With DFT (PBEsol), we obtain for zinc-blende ZnSe (space group F-43m) a formation energy of -0.60 eV/atom. Experimentally, ZnSe (F-43m) has a formation enthalpy of -39.9 kcal/mol. Calculations on SrPbTi2O6 (space group Imm2) with DFT (PBE) yield a formation energy of -2.72 eV/atom. With r2SCAN meta-GGA, we obtain for Cr2WB3 (space group Cmcm, orthorhombic) (remark: doubtful: it includes the strain energy of another functional's geometry) a formation energy of -0.37 eV/atom. Calculations on W3Mo5N8 (space group Pm) with AM05 (remark: doubtful: it includes the strain energy of another functional's geometry) yield a formation energy of -0.64 eV/atom. With DFT-LDA, we obtain for La2ScHf (space group Pmm2) a formation energy of 0.22 eV/atom. With SevenNet-l3i5+D3(BJ) (machine-learned potential), we obtain for Al3GaO6 (space group R3, rhombohedral) a formation energy of -2.80 eV/atom. With DFT (PBEsol), we obtain for Li6Cl5I (space group Cmmm, orthorhombic) a formation energy of -1.75 eV/atom. With PET-MAD-S 1.6 (machine-learned potential), we obtain for AlGa4As2Sb3 (space group R3m, rhombohedral) a formation energy of -0.30 eV/atom.